Calculated properties

* baddeleyite-type HfO$_2$, Ba–Ta defect pair (Ba$_{Hf}$–Ta$_{Hf}$), μ$_{tot}$(q = +1) = 0 μB, μ$_{tot}$(q = 0) = 1 μB: DD-r2SCAN + one-dimensional multiphonon theory with HSE06 coupling (remark: one charge is never the lowest (negative U); the host also self-traps holes; from an extrapolated curve; such values missed their lab check badly, and real capture can be far faster) hole trapping cross-section at 300 K, direct multiphonon mechanism, trap charge 0 before capture 4e-17 cm²